First-principles data

Calculations on a free-standing ZrO2 slab (parent phase: tetragonal P42/nmc, orientation: (112), cation layers: 8) (HCl adsorbed on both surfaces at 1 per 37 Å² each, indexed to lattice parameters 3.6, 3.6 and 5.2 Å) with LDA on r2SCAN+rVV10 geometries (remark: not checked against measurements; it may have no barrier to the lower form; only metastable) yield a surface energy (mean of both faces, relative to the crystal and free HCl at 0 K) of 0.7 J/m², an energy relative to the bulk monoclinic (P21/c) phase and free HCl at 0 K of 256.5 meV per cation and an energy change from the bare film (per HCl taken up, negative if favorable) of -2.534 eV.

Calculations on a freestanding (110)-oriented HfO2 thin film 8 cation layers thick, cut from the ferroelectric orthorhombic Pca2_1 phase (polar axis: c, adsorbed HF: 3 per face, cell area: 36 Å²) with r2SCAN on r2SCAN+rVV10 geometries (remark: not checked against measurements) yield a surface energy (mean of both faces, relative to the crystal and free HF at 0 K) of -1.1 J/m², an energy relative to the bulk monoclinic (P21/c) phase and free HF at 0 K of -242.6 meV per cation, an energy of the crystal that it was cut from relative to the bulk monoclinic (P21/c) phase of 61.7 meV per cation and an energy change from the bare film (per HF taken up, negative if favorable) of -2.195 eV.

With r2SCAN+rVV10, we obtain for a free-standing (001) slab of monoclinic (P21/c) Hf0.5Zr0.5O2 with 6 cation layers (ordering: alternating Hf/Zr planes, added O (as peroxide): 1 per face per cell, cell area: 27 Å²) (remark: not checked against measurements) a surface energy (mean of both faces, relative to the crystal and free O2 at 0 K) of 1.9 J/m², an energy relative to the bulk monoclinic (P21/c) phase and free O2 at 0 K of 529.5 meV per cation, an energy of the crystal that it was cut from relative to the bulk monoclinic (P21/c) phase of 0.4 meV per cation, an energy change from the bare film (per O added as a peroxide, taking up O2, negative if favorable) of -0.021 eV, a magnitude of the difference between its faces' vacuum levels of 0.33 eV and a change in ionisation energy from the bare film (from the bulk band edge, mean of both faces) of 0.03 eV.